{"compound": "HfTa2NbC4", "space_group": "Cmmm", "system": "Zr substituting for Ta, 12.5% Zr", "method": "BLYP", "density of electronic states g(E) within roughly 0.4 eV on either side of the Fermi level [states/eV per atom]": 0.312}
{"compound": "TaMoSSe3", "space_group": "P3m1", "system": "neutral H_i defect, 24-atom cell", "method": "PBE+D3(BJ)", "density of electronic states g(E) within roughly 0.4 eV on either side of the Fermi level [states/eV per atom]": 0.265}